Computed values

Within RPBE, a 2D form of GeSb2SeTe3 (biaxial strain ε_∥ = +1.2%) (remark: doubtful) is found to have an EA of 4.77 eV.